First-principles data

Calculations on Cr2N (space group P-31m) with r2SCAN meta-GGA yield a thermal expansion coefficient along the a axis at 300 K of 10.2 ppm/K, a linear thermal expansion coefficient αb at 300 K of 10.2 ppm/K and a c-axis CTE at 300 K of 7.0 ppm/K. Experimentally, it has a linear thermal expansion coefficient of 9.36 10⁻⁶/K (hexagonal).